At the r2SCAN+rVV10 level, stannite Ag2CdSnS4 shows a mean Bader charge (Ag) of 0.43 e, a mean Bader charge (Cd) of 0.94 e, a mean Bader charge (Sn) of 1.59 e and a mean Bader charge (S) of -0.85 e.
According to r2SCAN meta-GGA, Ca3In2Ga4 (space group C2/m) has an absorption of a small sphere in water (400 to 700 nm) of 13 μm²/μm³ and an absorption of a small sphere in water (700 to 1350 nm) of 4.2 μm²/μm³.
According to r2SCAN meta-GGA, Mg3NiRh2Zn3 (space group P-62m) has a shear modulus of 35.9 GPa, a Young's modulus of 96.8 GPa, a Poisson ratio of 0.35, a density of 6.65 g/cm³, a hydrostatic bulk modulus of 103 GPa and a universal anisotropy index of 0.22.
According to r2SCAN meta-GGA, Sr2Au3ZnSn4 (space group P-4m2) has a mean Bader charge (Sr) of 1.44 e, a mean Bader charge (Au) of -1.10 e, a mean Bader charge (Zn) of 0.03 e and a mean Bader charge (Sn) of 0.10 e.
According to r2SCAN meta-GGA, NiCuGa6 (space group Cmmm) has a quadrupole coupling size (Cu) of 8.14 MHz and a highest NQR line (Cu) of 4.18 MHz.
At the r2SCAN meta-GGA level, La3Mg2Al (space group P-3m1) shows a mean Bader charge (La) of 0.81 e, a mean Bader charge (Mg) of -0.36 e and a mean Bader charge (Al) of -1.71 e.
According to r2SCAN+rVV10, MnSn2Se3 (space group Pnma) has an electron density of states mass of 0.34 m_e, an effective density of conduction states at 300 K of 5e+18 per cm³, a distance to the next conduction band of its spin of 0.05 eV, a hole mass of 0.26 m_e, a hole density of states mass of 0.40 m_e and an effective density of valence states at 300 K of 6.4e+18 per cm³.
At the r2SCAN meta-GGA level, Ag2ZnO4 (space group I41/a) shows a mean Bader charge (Ag) of 1.12 e, a mean Bader charge (Zn) of 1.40 e and a mean Bader charge (O) of -0.91 e.
According to r2SCAN meta-GGA, ZrVGa2 (space group Pnma) has a mean Bader basin volume (Zr) of 15.5 Å³, a mean Bader basin volume (V) of 14.2 Å³ and a mean Bader basin volume (Ga) of 18.8 Å³.
According to r2SCAN+U, cotunnite-type MnF2 (space group Pnma) has a field gradient Vzz (Mn) of -1.05 ×10²¹ V/m², a field gradient's asymmetry (Mn) of 0.57, a quadrupole coupling size (Mn) of 8.35 MHz and a highest NQR line (Mn) of 2.37 MHz.
According to r2SCAN meta-GGA, Sc2HfPd (space group P4/mmm) has a resistivity times mean free path along worst axis of 33.5 ×10⁻¹⁶ Ω m².
According to r2SCAN meta-GGA, Y6Ag5Ga (space group Cmmm) has a nearest neighbours (Y–Ga) of 3.12 Å and a nearest neighbours (Y–Ag) of 3.13 Å.
At the r2SCAN meta-GGA level, Sc5SbAs4 (space group I4/m) shows a bulk modulus of 86 GPa.
At the r2SCAN meta-GGA level, Ca2IrCuAl4 (space group Amm2) shows a states at the Fermi level of 0.38 per eV per atom.
At the r2SCAN meta-GGA level, ScCoRuSi2 (space group I-4m2) shows an absorption of a small sphere in water (400 to 700 nm) of 17 μm²/μm³ and an absorption of a small sphere in water (700 to 1350 nm) of 6.5 μm²/μm³.
At the r2SCAN meta-GGA level, Ac2PaPuN6 (space group P2_1/c) shows a mean Bader basin volume (Ac) of 22.0 Å³, a mean Bader basin volume (Pa) of 15.8 Å³, a mean Bader basin volume (Pu) of 13.7 Å³ and a mean Bader basin volume (N) of 14.2 Å³.